DFT results

At the r²SCAN level, Zn₂SnGeSb₄ [I4̄, no. 82] (remark: without LO-TO splitting) shows a highest zone-center phonon of 216 cm-1.
According to r²SCAN, Ta₅Rh [P4/mmm, no. 123] ((001) in-plane biaxial strain of -2%) has a lowest optical phonon at the zone centre (negative if imaginary) of 77.48 cm⁻¹.
At the PBEsol level, Ag₂C [Fm3̄m, no. 225] shows a volume of 14 Å³/atom.
At the WC level, NbTi₂Mo [Fm3̄m, no. 225] shows a density of states within about 0.2 eV of the Fermi level of 1.874 states/eV per atom and a mean Fermi velocity of 3.881 10⁵ m/s.
According to PBEsol, CaInSnH [P3m1] has a formation energy of -0.3 eV/atom.
According to PET-OMAD-S (machine-learned potential), B₂PN [I4̄2d, no. 122] has a shear modulus (Hill average) of 205.3 GPa, a Young's modulus (Hill average) of 475.8 GPa, an elastic constant C11 of 471.9 GPa, an elastic constant C12 of 119.8 GPa, an elastic constant C13 of 116.4 GPa and an elastic constant C33 of 443.8 GPa.
According to PET-OMAD-S (machine-learned potential), CuInTeS [Cc, no. 9] has a transverse speed of sound in a polycrystal of 1.923 km/s and an elastic Debye temperature of 220.4 K.
At the PET-OMat-S+D3(BJ) (machine-learned potential) level, K₂ThI₂Br₄ [C2/m, no. 12] shows a volume of 42 Å³/atom.